Computed values

compound, space group, system, method, remark, result
SnGe₁₁, R3, "P substitutional on Ge (site 2 of 7), 1 in every 44 substituted", GFN1-xTB (tight binding), -, DOS within ~0.4 eV of EF 0.185 states/eV per atom
HfTiNb4Ga6, C2/m, -, HSE, -, DOS within ~0.4 eV of EF 0.353 states/eV per atom; formation energy referenced to the Cmmm phases of TiNb₂Ga₃ and HfNb₂Ga₃ 7.818 meV/atom
AuNi5Te8, I-4m2, "Pt substituting for Ni (4-fold site), 1 in 10", r2SCAN+rVV10, -, DOS within ~0.4 eV of EF 0.560 states/eV per atom
MgZrCu₄, F4̄3m, "neutral Mg antisite on the Zr site, 24-atom host supercell", HSE, -, DOS within ~0.4 eV of EF 0.366 states/eV per atom
Ta₄IrC₂, P2₁/m, "neutral Ta monovacancy (3-fold site), 28-atom host supercell", GGA-PBEsol, -, DOS within ~0.4 eV of EF 0.491 states/eV per atom
V4Al5, I4/mmm, "Mn substituting for V, 1 in 12", BEEF-vdW, -, DOS within ~0.4 eV of EF 0.786 states/eV per atom; spin polarization near the Fermi level 2.60 %; net μ_spin per cell 3.007 Bohr magnetons; largest local magnetic moment (spin contribution) 2.830 Bohr magnetons
Ti₂CPb, C2/m, -, HSE, -, DOS within ~0.4 eV of EF 0.468 states/eV per atom; arithmetic mean of the Voigt and Reuss shear moduli 56.25 GPa; E_VRH 147.1 GPa; Poisson's ratio (Voigt–Reuss–Hill average) 0.308; polycrystalline longitudinal sound velocity 4.901 km s⁻¹; isotropic aggregate VS 2.584 km s⁻¹
Pd₂CuAl₃, P3̄m1, "neutral O at an interstitial site, 36-atom host supercell", GGA-PBEsol, -, DOS within ~0.4 eV of EF 0.242 states/eV per atom
La₁₃Zn₂, P1̄, "neutral Zn monovacancy, 30-atom host supercell", vdW-DF-C09, -, DOS within ~0.4 eV of EF 1.486 states/eV per atom
Ca₄MgAg₃, P4/mmm, -, DFT-LDA, -, DOS within ~0.4 eV of EF 0.740 states/eV per atom
CuNiP, F-43m, -, GGA-PBEsol, -, DOS within ~0.4 eV of EF 0.588 states/eV per atom
Co₆Ni₇Cu, P3m1, -, v2-sregTM, -, DOS within ~0.4 eV of EF 1.004 states/eV per atom; spin polarization near the Fermi level -67.47 %; largest local magnetic moment (spin contribution) 1.808 Bohr magnetons
Be₁₂Mo, I4/mmm, "neutral Mo antisite on the Be site (12-fold site), 52-atom host supercell", GGA-PBEsol, -, DOS within ~0.4 eV of EF 0.219 states/eV per atom
fluorite-type plutonium(II) hydride, -, "W substitutional on Pu, 1 in every 8 substituted", DFT-LDA, not the ground state, DOS within ~0.4 eV of EF 1.616 states/eV per atom; spin polarization near the Fermi level 81.62 %; net μ_spin per cell 37.98 Bohr magnetons; largest local magnetic moment (spin contribution) 4.170 Bohr magnetons
NbCo, P6₃/mmc, -, HSE, -, DOS within ~0.4 eV of EF 0.820 states/eV per atom
Zr₂Ru₃In, P4/mmm, "Au substitutional on Ru (next to 6 Ru and 8 Zr), 1 in every 12 substituted", GGA-PBEsol, -, DOS within ~0.4 eV of EF 0.359 states/eV per atom
Si2CGe, Pmc21, "neutral Ge vacancy (site 2 of 2), 32-atom cell", GAM, -, DOS within ~0.4 eV of EF 0.111 states/eV per atom
Hf₂Ir₂Co₂InGa, P4̄m2, -, r²SCAN, -, DOS within ~0.4 eV of EF 0.300 states/eV per atom; spin polarization near the Fermi level 71.38 %; largest local magnetic moment (spin contribution) 1.329 Bohr magnetons
Fe₅Rh, P3̄m1, "neutral Fe monovacancy (site 3 of 3), 36-atom host supercell", r²SCAN, -, DOS within ~0.4 eV of EF 0.586 states/eV per atom; spin polarization near the Fermi level -50.56 %; net μ_spin per cell 85.13 Bohr magnetons; largest local magnetic moment (spin contribution) 2.922 Bohr magnetons
Zr₁₂InAl₃, P4/mmm, "neutral Zr monovacancy (site 3 of 5), 32-atom host supercell", r²SCAN, -, DOS within ~0.4 eV of EF 0.855 states/eV per atom
Ti₃Au₅, P4/mmm, -, r2SCAN+SOC, -, DOS within ~0.4 eV of EF 0.650 states/eV per atom; largest local magnetic moment (spin contribution) 0.697 Bohr magnetons; largest magnitude of the atomic orbital moment μL 0.056 Bohr magnetons
Ca₆Pt₅Au, Immm, "neutral O at an interstitial site, 24-atom host supercell", HSE, -, DOS within ~0.4 eV of EF 0.201 states/eV per atom
B2 cobalt monosilicide, -, "Au substitutional on Co, with 6.25% gold", r²SCAN, -, DOS within ~0.4 eV of EF 0.480 states/eV per atom; spin polarization near the Fermi level -57.15 %; net μ_spin per cell 12.77 Bohr magnetons; largest local magnetic moment (spin contribution) 0.998 Bohr magnetons
MgZrPtPd, F4̄3m, "neutral Pd antisite on the Zr site, 32-atom host supercell", HSE, -, DOS within ~0.4 eV of EF 0.466 states/eV per atom
Pd3AuTe8, C2/m, "Cu substituting for Au, 1 in 4", r²SCAN, -, DOS within ~0.4 eV of EF 0.473 states/eV per atom
W5GeSi9, I4mm, "Nb substituting for W (site 1 of 5), 5% Nb", r2SCAN+SOC, -, DOS within ~0.4 eV of EF 0.143 states/eV per atom
Fe₂Co₅Si, Pbam, "neutral Co antisite on the Si site, 32-atom host supercell", HSE, -, DOS within ~0.4 eV of EF 0.219 states/eV per atom; spin polarization near the Fermi level -0.34 %; net μ_spin per cell 60.88 Bohr magnetons; largest local magnetic moment (spin contribution) 3.248 Bohr magnetons
Ru₂Ni₆InSi₁₅, Cm, -, r²SCAN, -, DOS within ~0.4 eV of EF 0.237 states/eV per atom
CaAu₂Ge₂, I4/mmm, "neutral Ca antisite on the Au site, 25-atom host supercell", r²SCAN, -, DOS within ~0.4 eV of EF 0.284 states/eV per atom
Y₂Au₂Si₃, P2₁/m, "neutral Si monovacancy (6-fold site), 28-atom host supercell", GGA-PBEsol, -, DOS within ~0.4 eV of EF 0.312 states/eV per atom
InAl₅P₄Sb₂, P3m1, -, HSE, -, DOS within ~0.4 eV of EF 0.049 states/eV per atom
WTiMo₂S₈, Pmm2, "neutral Mo monovacancy (site 1 of 2), 24-atom host supercell", HSE06+D3(BJ), -, DOS within ~0.4 eV of EF 0.384 states/eV per atom